Calculated properties

Q: What does r2SCAN+rVV10 with HSE06 band edges give for the ScSi(111)/CaF2(110) interface, coincidence cell 4 (remark: this method failed a lab check: a barrier's change between two metals on one substrate)?
A: The electron injection barrier is 2.67 eV and the hole injection barrier is 6.82 eV.

Q: What does r2SCAN+rVV10 with HSE06 band edges give for the Sr(0001)/LaVO4(001) interface (remark: this method failed a lab check: a barrier's change between two metals on one substrate)?
A: The electron injection barrier is 0.601 eV and the hole injection barrier is 4.52 eV.

Q: What does r2SCAN+rVV10 with HSE06 band edges give for the SrRuO3(101)/zinc-blende BN(100) interface (remark: this method failed a lab check: a barrier's change between two metals on one substrate)?
A: The electron injection barrier is 4.43 eV and the hole injection barrier is 1.37 eV.

Q: What does r2SCAN+rVV10 with HSE06 band edges give for Fm-3m Ag(111) on P-3m1 Ba5Nb4O15(0001) (remark: this method failed a lab check: a barrier's change between two metals on one substrate)?
A: The electron injection barrier is 0.512 eV and the hole injection barrier is 3.59 eV.

Q: What does r2SCAN+rVV10 with HSE06 band edges give for the Co(10-10)/WSSe monolayer (S side down) junction (remark: this method failed a lab check: a barrier's change between two contacts, against spectra)?
A: The electron injection barrier is 0.546 eV and the hole injection barrier is 1.38 eV.

Q: What does r2SCAN+rVV10 with HSE06 band edges give for the body-centered cubic W(100)/KAlF4(001) interface (remark: this method failed a lab check: a barrier's change between two metals on one substrate)?
A: The electron injection barrier is 5.10 eV and the hole injection barrier is 4.60 eV.

Q: What does r2SCAN+rVV10 with HSE06 band edges give for the ScNi2(110)/AgCl(110) interface (remark: this method failed a lab check: a barrier's change between two metals on one substrate)?
A: The electron injection barrier is 0.122 eV and the hole injection barrier is 2.24 eV.

Q: What does r2SCAN+rVV10 with HSE06 band edges give for the YGe(111)/Si(110) interface (remark: this method failed a lab check: a barrier's change between two metals on one substrate)?
A: The electron injection barrier is 0.749 eV and the hole injection barrier is 0.366 eV.

Task: estimate the r2SCAN with HSE06 band edges result for AlGaSb2(001) covered by Rh2Ge (remark: this method failed a lab check: a barrier's change between two contacts on one III–V crystal; this method failed a lab check: a barrier's change between two nitrides or other such compounds on Si or Ge).
Answer: electron injection barrier 0.622 eV and hole injection barrier 0.226 eV

Q: What does r2SCAN with HSE06 band edges give for In2AsP(110) covered by Eu (remark: this method failed a lab check: a barrier's change between two contacts on one III–V crystal; this method failed a lab check: a barrier's change between two nitrides or other such compounds on Si or Ge)?
A: The electron injection barrier is 0.0538 eV and the hole injection barrier is 0.697 eV.

Task: estimate the r2SCAN+rVV10 with HSE06 band edges result for the Bi2Ir2O7(110)/BaZrO3(110) interface (remark: this method failed a lab check: a barrier's change between two metals on one substrate).
Answer: electron injection barrier 2.03 eV and hole injection barrier 2.65 eV

Q: What does r2SCAN+rVV10 with HSE06 band edges give for the Al(111)/B6O(0001) interface, coincidence cell 2 (remark: this method failed a lab check: a barrier's change between two metals on one substrate)?
A: The electron injection barrier is 0.0283 eV and the hole injection barrier is 2.78 eV.

Task: estimate the r2SCAN+rVV10 with HSE06 band edges result for the LaS(100)/InGaP2(100) [zincblende (110)] interface (remark: this method failed a lab check: a barrier's change between two metals on one substrate).
Answer: electron injection barrier 0.812 eV and hole injection barrier 0.968 eV

Q: What does r2SCAN+rVV10 with HSE06 band edges give for the NiSb2(101)/As2Se3(010) interface (remark: this method failed a lab check: a barrier's change between two metals on one substrate)?
A: The electron injection barrier is 0.978 eV and the hole injection barrier is 0.987 eV.

Q: What does r2SCAN+rVV10 with HSE06 band edges give for the Ta2Ni(110)/FeAs2(101) interface (remark: this method failed a lab check: a barrier's change between two metals on one substrate)?
A: The electron injection barrier is 0.720 eV and the hole injection barrier is 0.604 eV.

Task: estimate the r2SCAN+rVV10 with HSE06 band edges result for Pm-3m ScPd3(110) on C2/m MgV2O6(001) (remark: this method failed a lab check: a barrier's change between two metals on one substrate).
Answer: electron injection barrier 0.554 eV and hole injection barrier 3.43 eV